Computed values

Q: What does DFT (r2SCAN) give for a B substitutional on Si complexed with a S substitutional on O in α-quartz silicon dioxide (charge -1, atom: S with 1 B at 2.02 Å and 1 Si at 2.04 Å, part of the defect)?
A: The net Bader charge on S in the ground state is -1.31 e.